Compound & Space group & System & Theory & Remark & Result \\
\hline
diffusion of the Ni self-interstitial along the coincidence interface of Si-terminated NiSi2(111) with N-terminated TiN(111) & - & matched at 7:12 surface cells, rotated by 10.9°, TiN strained by -2.8% and -2.8% & PBEsol & the same calculation in r2SCAN missed its lab check; an idealized interface & segregation energy of the defect from the NiSi$_2$ lattice interior (negative = trapped at the boundary) -1.40 eV \\
a shorted capacitor of polar (Pca21) ZrO2 (001) between Ti-ended TiN(111) electrodes & - & 8 cation planes thick, rock-salt TiN strained to fit the film, abrupt single-domain model, polarization counted from cubic fluorite, with 1/2 O added for each outermost cation at its top interface, at the top electrode & spin-polarized r2SCAN+rVV10 on geometries relaxed without spin & the same calculation in r2SCAN+rVV10 missed its lab check; a band edge is near the Fermi level in r2SCAN+rVV10, so carriers may spill into the film; electrons in the film probably pin an interface's barrier; includes any change in the interface's bonding & change in electron Schottky barrier height on polarization reversal (P away from minus toward the electrode) 0.19 eV \\
a Si dangling bond (backed by two Si and one Ge) with added SH near the interface of HfO2/SiO2 on Si0.75Ge0.25(001) strained to Si & - & 0.5 Å into the Si0.75Ge0.25 from interface 1, the upper (001) face of Si0.75Ge0.25 against SiO2 & HSE06 & one site in one model; shallow levels aren't counted; a lower structure may be missing; its depth differs with its charge & lowest-energy charge state over the entire Si$_{0.75}$Ge$_{0.25}$ bandgap 0.00 e \\
bare (110) surface of GaAs & - & etch step CHF3(g) → CHF2 (on 1 As) + F (on 1 Ga) (CHF3 breaking its C-F bond), 1.35 nm² cell & transition-state theory on HSE06-D3(BJ)//r2SCAN+rVV10 & not checked against measurements & log10 of the reaction rate per free site in s⁻¹ from the gas phase at 1 Torr and 25 °C -19.2; log10 of the reaction rate per free site in s⁻¹ from the gas phase at 1 Torr and 250 °C -10.2; log10 of the reaction rate per free site in s⁻¹ from the gas phase at 1 Torr and 600 °C -5.1; log10 k (k in s⁻¹, reaction from the adsorbed state, 25 °C) -13.0; log10 k (k in s⁻¹, reaction from the adsorbed state, 250 °C) -2.5; log10 k (k in s⁻¹, reaction from the adsorbed state, 600 °C) 3.1 \\
Sn_i in amorphous Ru$_{80}$P$_{20}$ & - & relaxed from the largest voids, mean over sites & r2SCAN & a learned potential made the glass & Sn Bader charge at the local minimum 0.68 e; atomic volume of Sn at its relaxed site from Bader analysis 15.2 Å³; magnetic moment on Sn at its relaxed site 0 μ_B; nearest-neighbor distance of Sn in the relaxed structure 2.60 Å \\
polar orthorhombic (Pca21) Hf0.5Zr0.5O2 with Al on 6.25% of the cation sites and H on 3.12% of the anion sites & - & stress-free, one quasi-random Hf15Zr15Al2O62H2 cell, uniform polarization reversal with oxygen crossing the cation planes, through Pbcm & r2SCAN & not checked against measurements & ferroelectric switching barrier 174.8 meV per formula unit; ΔE between final and initial polarization states, E$_{final}$ − E$_{initial}$, with dopants kept on their original sites 33.1 meV per formula unit; switched charge density along c divided by two (P$_s$) 75.3 μC/cm² \\
amorphous indium zinc oxide with an atomic In:Zn ratio of 2:1 & - & O atom (bonded to 3 In and 1 Zn; 3.96 Å from the defect) at two interstitial H from a split H2 (charge 0; as one H on metal and a hydroxyl; the metals nearest to either H are Zn at 1.6 Å, Zn at 2.4 Å, In at 2.5 Å, Zn at 2.6 Å and In at 2.7 Å) & r2SCAN & not checked against measurements; a learned potential made the glass; with the core hole its sign may differ & O 1s binding energy shift in the initial-state approximation, relative to the O mean in the pristine film -0.17 eV; initial-state oxygen 1s core-electron binding energy minus that of the same atom without the defect -0.05 eV \\
4H-SiC & P63mc & B on C's site next to Cl on C's site, 4H polytype, charge -1, spin 1/2, on the hexagonal site of C and the quasi-cubic site of C, about C1 symmetry, nucleus: Cl with 3 Si at 2.20 to 2.45 Å, part of the defect, 2.45 Å from the atom with the most spin & r2SCAN on HSE06 geometries & the isotropic part lacks core polarization; in a test radical the isotropic part was over 25% off the all-electron value & a$_{iso}$(³⁵Cl) 39.8 MHz; ³⁵Cl dipolar hyperfine constant T (A∥ = a$_{iso}$ + 2T) 2.36 MHz \\
pre-reaction complex of the gas-phase ligand exchange SiBr$_2$(CH$_3$)$_2$ + Al(CH$_3$)$_3$ → SiBr(CH$_3$)$_3$ + Al(CH$_3$)$_2$Br & - & singlet & PBE0-D3(BJ)//ωB97X-D3(BJ) & not checked against measurements & ΔH_298 with respect to the isolated reactants -33.4 kJ mol⁻¹ \\
Cl atom loss from gaseous ZrCl$_3$(NiPr$_2$) to form ZrCl$_2$(NiPr$_2$) & - & - & B2GP-PLYP-D3(BJ)//ωB97X-D3(BJ) & not checked against measurements & D_0 5.18 eV \\
process HOCl + SiH$_3$(GeH$_3$) → HCl + SiH$_2$(OH)(GeH$_3$) in the aqueous phase & - & undissociated molecules at 1 mol/L in pure water, no explicit solvent & PBE0-D3(BJ)/SMD//B3LYP-D4 & checked against only a few measurements & change in Gibbs energy on reaction at 25 °C -317.4 kJ mol⁻¹ \\
hydroxylated h-La$_2$O$_3$(0001) slab carrying 10.0 OH groups per nm² & - & band of the symmetric Hf-O stretch of O bonded to Hf and three La (mixed with the La-O stretch of O bonded to Hf and three La; one mode per cell) at the reacting site after the step O-H* + O-HfCl3* → (O)2HfCl2* + HCl (earlier: HfCl4 binds at O-H and loses Cl as HCl), 1.2 nm² cell & r2SCAN+rVV10 & not checked against measurements; one of several forms of this termination; the product may have lower forms & infrared band strength per cell for out-of-plane polarisation 62 km/mol \\
amorphous indium zinc oxide with an atomic In:Zn ratio of 1:2 & - & In atom (neighbours O at 2.06, 2.10, 2.12, 2.18 and 2.23 Å; nearest metal Zn at 3.11 Å; 2.41 Å from the defect) at an O vacancy holding one H (charge 0; as H on metal; the missing O was bonded to 1 In and 3 Zn; nearest metals Zn at 2.0 Å, Zn at 2.3 Å, Zn at 2.3 Å, In at 2.4 Å and Zn at 2.7 Å) & HSE06 on r2SCAN geometries & a learned potential made the glass; it may ionize in a larger cell; this form is never the stable one in HSE06 & local s spin magnetization inside the PAW sphere 0.002 electrons; p spin population ρ$_p$ inside the atom's PAW sphere 0.001 electrons; d component of the site-projected spin magnetisation (PAW sphere) 0.002 electrons \\
Al(dmap) adsorbed on Al-terminated Ni2Al3(10-11) & - & dmap: 1-dimethylamino-2-propoxide & optB88-vdW//rev-vdW-DF2 & the same calculation in rev-vdW-DF2 missed its lab check & formation energy w.r.t. Al(s) + CH$_4$(g) + H$_2$O(g) + NH$_3$(g) + H$_2$(g) 1.90 eV \\
amorphous mixed oxide of indium, gallium and zinc in the atomic proportions 1:2:1 & - & O atom (bonded to 2 Ga and 1 Zn at 1.78 to 1.89 Å), defect-free, quenched sample 7 & HSE06 on r2SCAN geometries & such values missed their lab check; a learned potential made the glass & oxygen-17 quadrupolar coupling C_Q 4.95 MHz \\
m-Hf$_{0.5}$Zr$_{0.5}$O$_2$ ($\bar{1}$11) slab in vacuum (P21/c, 8 cation layers) & - & Hf and Zr in alternate planes, with 4 × (O replaced by 2 F) on each face per 44 Å² cell & r2SCAN+rVV10 & not checked against measurements & mean bond length in cation plane 1 from each surface, averaged over both sides 2.107 Å; mean bond length in cation plane 2 from each surface, averaged over both sides 2.133 Å; mean bond length in cation plane 3 from each surface, averaged over both sides 2.132 Å; mean bond length in cation plane 4 from each surface, averaged over both sides 2.134 Å \\